First-principles data

the aqueous cleavage of the In-O bond of In(OH)2(H2O)-OSi(OH)3 (a cluster model of a silicate of In) by water (+3 explicit H2O, pure H2O, hydrolysis) was studied in ωB97M-V/SMD//B3LYP-D4 (remark: this method missed its lab check; the change with temperature is unreliable; the metal has fewer neighbors than in many solids, so may react far more easily than its film; the metal may hold too few waters; ωB97M-V's barriers on metals are below measured ones; forms with a further bridge, which can be much lower, were left out), where its Gibbs energy barrier at 80 °C (largest rise from the reactants or any minimum reached first) equals 29.5 kJ/mol, its log10 of the Eyring rate per bond in s⁻¹ (80 °C, in pure water) equals 8.5, its Gibbs energy barrier at 160 °C (largest rise from the reactants or any minimum reached first) equals 30.6 kJ/mol and its log10 of the Eyring rate per bond in s⁻¹ (160 °C, in pure water) equals 9.3. Within ωB97M-V//ωB97X-D3(BJ), the gas-phase oxidative addition Mo(CH2CHCH2)Cp(CO) + SiH2Cl2 → MoH(CH2CHCH2)(SiHCl2)Cp(CO) is found to have a Eckart tunneling factor at the highest transition state (100 °C) of 1.2, a Eckart tunneling factor at the highest transition state (200 °C) of 1.1, a Eckart tunneling factor at the highest transition state (300 °C) of 1.1 and a Eckart tunneling factor at the highest transition state (400 °C) of 1.1. Within ωB97M-V//ωB97X-D3(BJ), the gas-phase dissociation MoCpCl2⁺ → MoCpCl + Cl⁺ (remark: not checked against measurements) is found to have a dissociation energy at 0 K of 9.54 eV. the gas-phase dissociative electron attachment e⁻ + BMe2(OEt) → BMe2 + OEt⁻ was studied in PBE0-D3(BJ)//ωB97X-D3(BJ) (remark: not checked against measurements), where its thermochemical threshold energy at 0 K equals 4.10 eV. Within HISS, a dangling bond of Ge3≡Ge• type near the Ge(001)/GeO₂ interface (model 2) (d_int = 2.3 Å (in Ge, from interface #1)) (remark: one site in one model; the same calculation in HSE06 failed its lab check on Si and SiC) is found to have a transition level above valence band of Ge (0/-1) of 0.26 eV. The reaction Si-H + NH3 → Si-NH2 + H2 of one molecule with one Si-H bond in hydrogenated amorphous silicon carbide (SiC:H) with 42% H (modelled as Si40C44H60) (at one 1.48 Å bond picked as typical, with the attacked Si bonded to 1 H, 1 C and 2 Si, and the leaving H to 1 Si, with the molecule beside it, before it reacts) was studied in r²SCAN+rVV10 (remark: the glass is a bond-switching model), where its distance from the attacked Si to the leaving H equals 1.49 Å, its distance from the attacked Si to the molecule's N equals 4.45 Å, its distance from the molecule's N to the transferred H equals 1.02 Å and its distance from the leaving H to the transferred H equals 3.37 Å. Mo(CH₃)Cl* → MoCl* + CH₃* on Mo(110) was studied in harmonic transition-state theory on r²SCAN+rVV10//rev-vdW-DF2 (remark: the same calculation in rev-vdW-DF2 missed its lab check on barriers), where its log10 of the forward rate constant in s⁻¹ (200 °C) equals 4.4, its log10 of the forward rate constant in s⁻¹ (300 °C) equals 5.8, its log10 of the forward rate constant in s⁻¹ (400 °C) equals 6.8 and its log10 of the backward rate constant in s⁻¹ (300 °C, per site at unit coverages) equals 6.4. A Zr atom (in C6H17N2OZr; bonded to 2 N and O, and to 2 O of the surface) of the adsorbed product of the step O-Zr(NEtMe)3* + H2O → O-Zr(NEtMe)2(OH)* + HNEtMe (earlier: Zr(NEtMe)4 binds at O-H and loses NEtMe as HNEtMe) on hydroxylated α-cristobalite SiO₂(101) (single silanols, 4.9 OH/nm²) (at a coverage of 0.61/nm²) was studied in HSE06 ΔSCF on r²SCAN+rVV10 geometries (remark: its lab check passed, but had no case like this; its calibration, in a metal, may not carry over; the product may have lower forms; less sure for a transition metal in a compound), where its core-level Zr 3d5/2 binding energy (from the vacuum level of the adsorbate-free surface, calibrated to one measured line) equals 186.33 eV. Within r²SCAN + SOC, LaPdSn₂ (Cmcm) (r2SCAN-relaxed structure, a < c < b) is found to have a ballistic conductance per area (across the (111) plane) of 0.420 ×10¹⁵ S/m². Within harmonic transition-state theory on rev-vdW-DF2, the reaction SiF₃I(a) → SiF₃(a) + I(a) on IrSi(011), Si termination, b < a < c axis convention (remark: this method missed its lab check on barriers) is found to have a log10 of the forward rate constant in s⁻¹ (200 °C) of 8.0, a log10 of the forward rate constant in s⁻¹ (300 °C) of 8.8, a log10 of the forward rate constant in s⁻¹ (400 °C) of 9.3, a log10 of the backward rate constant in s⁻¹ (300 °C, per site at unit coverages) of -5.5 and a log10 of the reaction probability per collision from the gas (300 °C) of -4.1. the surface reaction AlH(N(CH₃)₂)(ads) → AlH(ads) + N(CH₃)₂(ads) on Al₃Ta(110) with Al termination was studied in optB88-vdW//rev-vdW-DF2 (remark: this method puts whole depositions too far uphill), where its reaction energy (each species adsorbed separately) equals 0.52 eV. Within LAK + Boltzmann transport, C11b MoSi2(110) with a flat, clean surface (142 Å² surface cell) (remark: the same calculation in r2SCAN missed its lab check on pure metals) is found to have a diffuseness 1 - p of electron scattering (share of drift momentum lost, 0 if specular) of 0.000, an added resistivity times thickness per surface of a thick film (averaged over current directions) of 0.00 μΩ cm nm, an added resistivity times thickness per surface of a thick film (current along [1-10]) of 0.00 μΩ cm nm, an added resistivity times thickness per surface of a thick film (current along [001]) of 0.00 μΩ cm nm, a diffuseness 1 - p of electron scattering (share of drift momentum lost, 0 if specular) (before relaxation) of 0.000 and an added resistivity times thickness per surface of a thick film (if it were fully diffuse) of 105.72 μΩ cm nm. β-Ga₂O₃ (C2/m) containing Sn_Ga defects at 6.3×10²⁰ cm⁻³ (1.67% of all Ga sites) (periodic array of neutral dopants, site beside 6 O, at the undoped r2SCAN lattice, site symmetry m) was studied in r²SCAN (remark: not checked against measurements), where its lattice strain along a if the cell were freed equals 0.317 %, its lattice strain along b if the cell were freed equals 0.266 %, its lattice strain normal to a and b if the cell were freed equals 0.241 %, its linear lattice strain per dopant density equals 4.33 Å³ and its calculated change in the band gap from the dopants' lattice strain alone equals -0.066 eV. Within B2GP-PLYP-D3(BJ)//ωB97X-D3(BJ), the gas-phase electron-impact dissociative ionization e + NbFCl₃ → NbCl₃⁺ + F + 2e (remark: not checked against measurements) is found to have a thermochemical threshold energy at 0 K of 13.50 eV. Within rev-vdW-DF2, an AbA BcB CaC AbA homostructure of 4 MoSe₂ monolayers (stacking written from the bottom layer up, anion sites capitalized, field D/ε0 applied normal to the layers, positive toward the top, no relaxation in the field, top vacuum referenced to bottom vacuum after subtracting the applied potential ramp) (remark: not checked against measurements) is found to have an electrostatic potential step at 2 V/nm of 4399.4 mV. Si on Al's site in α-Al2O3 (R-3c) (charge 0, spin 1/2, about C3 symmetry, nucleus: O with 4 Al at 1.86 to 1.98 Å, 4.15 Å from the atom with the most spin, mean of 3 alike) was studied in HSE (remark: this charge is never the stable one), where its isotropic ¹⁷O hyperfine coupling a equals -6.75 MHz, its axial ¹⁷O hyperfine coupling b (A∥ = a + 2b) equals -0.48 MHz, its quadrupole coupling eQVzz/h of ¹⁷O equals 2.35 MHz, its field-gradient asymmetry η equals 0.40, its net spin on the atom (in its Voronoi cell) equals 0.003 electrons and its net s spin on the atom (in its PAW sphere) equals 0.001 electrons. Within r²SCAN+rVV10 with HSE06 band edges, the point defect Ti_{Cd} in wurtzite cadmium selenide (remark: such peaks were too low in GaN; this method missed its lab check on levels) is found to have an emission peak if radiative (electron capture at charge +2) of 0.50 eV. the gas-phase reaction CoCp(CO)(CNMe) → CoCp(CO) + CNMe (CNMe: methyl isocyanide) was studied in ωB97M(2)//PBE0-D3(BJ) (remark: this method missed its lab check; far from the other functionals), where its bond dissociation enthalpy at 298 K equals 296.7 kJ/mol. the gas-phase dissociative electron attachment e⁻ + Se(NEtMe)(OH) → Se(OH)⁻ + NEtMe was studied in CCSD(T)//ωB97X-D3(BJ) (remark: not checked against measurements), where its thermochemical threshold energy at 0 K equals 0.54 eV. Within B2GP-PLYP-D3(BJ)//ωB97X-D3(BJ), the gas-phase dissociative ionization e⁻ + NiOBr → NiO + Br⁺ + 2 e⁻ (remark: not checked against measurements; spin-contaminated) is found to have a thermochemical threshold energy at 0 K of 14.88 eV. Within r²SCAN+rVV10, the reaction CH3* → CH2* + H* (decomposition of an adsorbed fragment; the group's H moves to a surface Si atom that is two bonds from its site) at two neighbouring top atoms (Si-CH3 and bare Si) on otherwise H-covered 4H-SiC(0001) (0.98 nm² cell) is found to have a zero-point correction to the activation barrier of -0.16 eV and a zero-point correction to the reaction energy of -0.13 eV. Within r²SCAN, a Ga atom (bonded to 4 O; 3.78 Å from the defect) at an O vacancy holding two H (charge 0; as two H on metals; the missing O was bonded to 3 Ga; nearest metals Ga at 1.9 Å, Ga at 2.0 Å, Ga at 2.4 Å, Ga at 3.3 Å and Ga at 3.4 Å) in amorphous gallium zinc oxide with an atomic Ga:Zn ratio of 2:1 (remark: not checked against measurements; a learned potential made the glass; with the core hole its sign may differ) is found to have an initial-state Ga 1s binding-energy shift (relative to its element's mean in the defect-free film) of -0.03 eV and an initial-state Ga 1s binding-energy shift (relative to the same atom without the defect) of -0.08 eV. the gas-phase reaction Ru(tmm)(CO)3 → Ru(tmm)(CO)2 + CO (tmm: trimethylenemethane) was studied in r²SCAN-D4//PBE0-D3(BJ) (remark: the same calculation in ωB97M-V missed its lab check), where its reaction enthalpy at 298 K equals 202.2 kJ/mol. Within r²SCAN+rVV10, ZrO₂:Y,Ti (P21/c monoclinic), Y on 12.5% and Ti on 6.25% of cation sites, compensating vacancies on 3.12% of O sites (fully relaxed Zr₂₆Y₄Ti₂O₆₂ supercell, one special quasi-random structure) (remark: not checked against measurements; the polar phase is strongly distorted) is found to have an energy relative to the polar Pca21 phase of -10.6 meV per formula unit. Within ωB97M-V/SMD//B3LYP-D4, Al–O bond cleavage in the aluminum silicate cluster model [Al(OH)₃–OSi(OH)₃]⁻ by aqueous H₃PO₄ (1 M etchant, 3 more waters treated explicitly, bond from the metal to the incoming group forms first) (remark: this method missed its lab check; includes the metal's uptake of water; the metal may hold too few waters; forms with a further bridge, which can be much lower, were left out) is found to have a Gibbs energy of the product complex relative to the separated reactants (25 °C) of -15.8 kJ/mol. Within ωB97X-D3(BJ), the reactant complex of the gas-phase reaction WCl5 + Si(OCH3)(OSiH3)3 → W(OSi(OSiH3)3)Cl4 + CH3Cl (doublet; second reactant: a molecular model of a methoxy group; surface modeled: silica) is found to have a W-Cl distance (bond that the reaction breaks) of 2.31 Å, a W-Cl Mayer bond order (bond that the reaction breaks) of 1.09, a C-O distance (bond that the reaction breaks) of 1.46 Å, a C-O Mayer bond order (bond that the reaction breaks) of 0.81, a W-O distance (bond that the reaction forms) of 2.21 Å and a W-O Mayer bond order (bond that the reaction forms) of 0.32. An O atom (bonded to 3 In and 1 Zn; 3.69 Å from the defect) at an O vacancy holding one H (charge +1; as H on metal; the missing O was bonded to 1 In and 2 Ga; nearest metals In at 1.9 Å, Ga at 2.4 Å, Ga at 2.7 Å, Zn at 3.2 Å and Zn at 3.3 Å) in amorphous In-Ga-Zn oxide (In:Ga:Zn = 2:1:1) was studied in r²SCAN (remark: not checked against measurements; a learned potential made the glass; without the cell's charged background, about 0.2 eV higher per unit of positive charge; with the core hole its sign may differ), where its initial-state O 1s binding-energy shift (relative to its element's mean in the defect-free film) equals -0.51 eV and its initial-state O 1s binding-energy shift (relative to the same atom without the defect) equals -0.17 eV. Within GGA-PBEsol, perovskite-phase BaZrO₃ ((001) epilayer with 0% biaxial strain, sp. gr. C2/m, pseudocubic a ≤ b) (remark: the same calculation in r2SCAN+rVV10 missed its lab check; its symmetry isn't settled; r2SCAN+rVV10 missed a lab check of how strain shifts anatase's soft mode) is found to have a soft-mode frequency along a of 101 cm-1, a soft-mode frequency along b of 102 cm-1, a soft-mode frequency along c of 101 cm-1, a soft-mode share of the ionic permittivity along a of 0.51, a soft-mode share of the ionic permittivity along b of 0.59 and a soft-mode share of the ionic permittivity along c of 0.11. Within ωB97M-V//r²SCAN+rVV10, the reaction [C4H9S]* + MoO2Cl2 → Cl* + [C4H9S]MoO2Cl at a full inhibitor layer of butanethiol (bound by BuSH + OH* → C4H9S* + H2O; 3.0 per nm²), less one molecule per cell, on hydroxylated monoclinic ZrO₂ (1̄11) surface with a bridging OH density of 4.5 nm⁻² (slab cell with a surface area of 1.33 nm²) (remark: not checked against measurements) is found to have a reaction energy (from the separated reactants to the separated products) of 0.18 eV. Within transition-state theory on ωB97M-V//PBE0-D3(BJ), the gas-phase reaction S(NEtMe)2 → SH(NEtMe) + MeN=CHMe (remark: not checked against measurements) is found to have a log10 of the high-pressure rate constant in s⁻¹ (200 °C) of -29.1, a log10 of the high-pressure rate constant in s⁻¹ (300 °C) of -21.7 and a log10 of the high-pressure rate constant in s⁻¹ (400 °C) of -16.4. Within r²SCAN+rVV10//PBE0-D3(BJ), the gas-phase reaction ScCp2Cl → ScCpCl + Cp (remark: not checked against measurements) is found to have a reaction enthalpy at 298 K of 404.3 kJ/mol. The reaction [C4H4N]* + HfCl4 → Cl* + [C4H4N]HfCl3 at a full inhibitor layer of pyrrole (bound by pyrrole + OH* → C4H4N* + H2O; 3.3 per nm²), less one molecule per cell, on a-HfO₂ with an OH site density of 6.7 sites/nm² (slab cell with a surface area of 1.19 nm²) was studied in HSE06-D3(BJ)//r²SCAN+rVV10 (remark: not checked against measurements; in the adsorbed product the ligand only bridges to the surface; one patch of a glass that a learned potential made), where its reaction energy (from the separated reactants to the adsorbed products) equals -1.20 eV.